Calculated properties

hybrid DFT (HSE06) run on Cu2CdSiSe4 [I-42m] finished: theoretical E_gap = 1.5 eV
DD-RSH-CAM run on LiNbSO6 [R3] finished: theoretical E_gap = 4.6 eV